{"compound": "Na2MgP", "space_group": "P4/nmm", "system": "pair: Mg Na", "method": "a learned potential", "lowest two-atom swap energy from a machine-learned potential (MLIP-relaxed cells, no DFT relaxation) [eV]": 0.92, "ΔE of the lowest-energy other atomic arrangement vs. the reference crystal by machine-learning force field (minimal cells, or any cell if clearly more stable than the reference, MLFF-relaxed and not DFT-relaxed) [meV per atom]": 91}
{"compound": "W4Os", "space_group": "I4/m", "method": "DFT (r2SCAN)", "net spin moment [Bohr magnetons per atom]": 0.00}
{"compound": "TiIrBi", "space_group": "F-43m", "method": "r²SCAN+rVV10, averaged at 300 K", "average hole effective mass [mₑ]": 0.88}
{"compound": "La2Al", "space_group": "I4/mcm", "method": "PBEsol with the coupling to phonons", "γ [mJ/(mol K²)]": 15.68}
{"compound": "HgCdGeTe4", "space_group": "I-4", "method": "r²SCAN, of the electrons alone", "real part of the refractive index": 3.354, "refractive index anisotropy (Δn)": 0.018}
{"compound": "LaInOI2", "space_group": "P4/nmm", "method": "DFT (r2SCAN)", "m*_DOS,e [mₑ]": 2.50, "lightest principal electron mass [mₑ]": 0.47, "energy separation to the next conduction band at the CBM [eV]": 0.58, "hole DOS mass [mₑ]": 3.29, "hole effective mass in the lightest direction [mₑ]": 0.65, "separation ΔE between the top valence band and the next lower band at the hole band edge [eV]": 0.57}
{"compound": "delafossite AgScO2", "method": "r²SCAN+rVV10", "calculated smallest valence-to-conduction band separation at the same k-point [eV]": 3.20}
{"compound": "AcTeSe", "space_group": "P4/nmm", "method": "r²SCAN+rVV10, for the best-conducting or the mean polarisation", "E_pl of the lowest plasmon mode (best-conducting or average polarization) [eV]": 2.31}
{"compound": "Na2Ca2I3Br3", "space_group": "R3", "method": "DFT (r2SCAN)", "calculated E_g [eV]": 4.50}
{"compound": "SrNiSi3", "space_group": "I4mm", "method": "DFT (r2SCAN)", "energy width of the hyperbolic regime [eV]": 0.00, "C*": 6, "CIELAB lightness": 75, "colour coordinate a*": 2, "b* component in CIE L*a*b* color space": -6, "minimum plasma energy over polarizations [eV]": 3.74}
{"compound": "AsTeI", "space_group": "R3m", "method": "r²SCAN+rVV10 with independent particles and HSE06's gap", "ion-clamped dielectric constant within the independent-particle approximation (IPA)": 14.90, "polarization anisotropy of the absorption onset [eV]": 0.00, "abs. coeff. (589 nm) [per μm]": 24.30}
{"compound": "β-Mg3As2", "space_group": "P-3m1", "method": "DFT (r2SCAN)", "ε_∞": 8.89, "minimum optical vibrational frequency [cm^-1]": 112, "highest Γ-point phonon frequency including LO–TO splitting [cm^-1]": 326}
{"compound": "SiB3N3H4", "space_group": "C2", "method": "r²SCAN+rVV10", "calculated E_g [eV]": 5.09}
{"compound": "PrW4C4", "space_group": "I4/m", "method": "DFT (r2SCAN)", "density [g/cm3]": 13.11, "N(E_F) [per eV per atom]": 0.472}
{"compound": "CeNiAl", "space_group": "P-62m", "method": "DFT (r2SCAN)", "formation energy per atom [eV atom⁻¹]": -0.55}
{"compound": "LaLuSe3", "space_group": "Cmcm", "system": "temperature: 300", "method": "Boltzmann equation in r²SCAN+rVV10", "mean phonon thermal conductivity κ_ph at room temperature calculated using r2SCAN with van der Waals corrections [W/(m·K)]": 2.50, "lattice thermal conductivity along the least conductive direction at room temperature (BTE, r2SCAN) [W/(m·K)]": 1.84, "lattice thermal conductivity anisotropy ratio κ_max/κ_min at room temperature (BTE, r2SCAN)": 1.86, "⟨Γ/ω⟩ (phonon BTE, r2SCAN, 300 K) [%]": 1.4, "relative coherence contribution to the lattice thermal conductivity at room temperature (BTE, r2SCAN) [%]": 5}
{"compound": "SrNbO2N", "space_group": "Ima2", "method": "hybrid DFT (HSE06)", "mean atomic volume [Å^3/atom]": 13.0}
{"compound": "SrPt3P", "space_group": "I4mm", "method": "isotropic Eliashberg theory in PBEsol", "superconducting transition temperature from isotropic Eliashberg theory [K]": 4.1, "experiment": "SrPt3P (antiperovskite-based tetragonal, P4/nmm): superconducting temperature 8.4 K"}
{"compound": "Sr3SnTe4", "space_group": "Fmm2", "method": "r²SCAN+rVV10", "net spin moment [Bohr magnetons per atom]": 0.00}
{"compound": "CaSn", "space_group": "P4/mmm", "method": "DFT-PBEsol", "mean atomic volume [Å^3/atom]": 26.8}
{"compound": "NiSi4", "space_group": "P-3m1", "method": "DFT (r2SCAN)", "highest Γ-point phonon frequency without LO–TO splitting [cm^-1]": 489, "minimum optical vibrational frequency [cm^-1]": 84, "RMS phonon frequency [cm^-1]": 319}
{"compound": "Ca3Y5As4", "space_group": "R-3m", "method": "a learned potential, which relaxed it where DFT didn't", "volume V from ML-potential-only geometry optimization [Å^3/atom]": 30.40, "formation energy E_f from a purely MLIP-based relaxation [eV atom⁻¹]": -1.131, "MLIP E_hull (MLIP-relaxed structure) [meV per atom]": 53}
{"compound": "NaTi2O2N", "space_group": "P-3m1", "method": "DFT-PBEsol", "electrical resistivity due to phonon scattering at room temperature along the least resistive direction [micro-ohm cm]": 37.16, "ρ_max/ρ_min over crystal directions": 70.95, "ρ_ph(77 K) from Ziman's resistivity formula [micro-ohm cm]": 5.52, "phonon-limited temperature coefficient of resistivity α (300 K) [% per K]": 0.41, "Drude transport lifetime τ_tr at room temperature [fs]": 5.1, "ħω_p (PBEsol) [eV]": 4.15}
{"compound": "ScPd3H4", "space_group": "Pm-3m", "method": "DFT (r2SCAN)", "formation energy per atom [eV atom⁻¹]": -0.32}